First-principles data

PbGa₂Mn₅ (I4̄m2) by PBEsol (remark: not the ground state) -> volume 13.8 Å³/atom
Hf₂CaBaO₆ (Fm3̄m) by SevenNet-l3i5 (machine-learned potential) -> bulk modulus 164 GPa
In (I4/mmm) by SCAN -> reflectance at 589 nm 88.65 %, refractive index at 589 nm 1.204, extinction coefficient at 589 nm 6.131, refractive index at 193 nm 0.131, extinction coefficient at 193 nm 1.851; vs experimental value: refractive index = 1 (at 488 nm)
HfMnPt2 (P4/mmm) by PET-OMat-S (machine-learned potential) -> bulk modulus 149 GPa
Ba₃As₂Sb (P6̄2m), -1.2% biaxial strain in the (10-10) plane by evGW0@PBEsol -> calculated band gap 0.90 eV
InNi₄Pd (P6̄m2) by SevenNet-l3i5 (machine-learned potential) -> energy of formation 0.06 eV/atom
Fe5Co2Ni (I4/mmm), -2% biaxial strain in the (001) plane by BEEF-vdW -> net moment 2.18 μB/atom
In₂F₃ (C2/m) by evGW@r2SCAN -> onset of strong absorption (10 per μm) 4.168 eV, reflectance at 589 nm 10.24 %, refractive index at 589 nm 1.942, extinction coefficient at 589 nm 0.000, refractive index at 193 nm 1.987, extinction coefficient at 193 nm 1.550
Pt₄ScLa₃ (P4/mmm) by r2SCAN -> energy of formation -1.15 eV/atom
In₆BaSi₂ (P4/mmm) by r2SCAN -> energy of formation -0.10 eV/atom
WTaGe₂Si₂ (C2/m), at 2.5 GPa by PBEsol -> density of states within about 0.2 eV of the Fermi level 0.235 states/eV per atom
Co₄P₄Se₃S (R3), on the lattice of Rh4P4Se3S by HSE06 -> calculated band gap 1.63 eV